First-principles data

Within r²SCAN, monoclinic Co2Cu2TeO6 (C2/m) is found to have a mean Co-site bond distance (CN = 6) of 2.122 Å.